Simulation summary

ordered Hf<sub>0.25</sub>Ti<sub>0.75</sub>O<sub>2</sub> (I-42m)
functional: DFT (PBEsol)
ε<sub>∞</sub> (isotropic average): 7.071
long-wavelength index of refraction (isotropic average): 2.659
birefringence Δn (n<sub>e</sub> − n<sub>o</sub>): -0.341